hexagonal CsBeAs in P-6m2 by DFT-LDA → theoretical minimum direct energy gap 0.643 eV
orthorhombic Cs2PtS2 in Immm by mBJ → theoretical minimum direct energy gap 2.172 eV
CaBaTi2O6 in Amm2 by hybrid DFT (HSE06) → theoretical minimum direct energy gap 4.291 eV
ScAgSe2 in C2/m by hybrid DFT (HSE06) → theoretical minimum direct energy gap 2.222 eV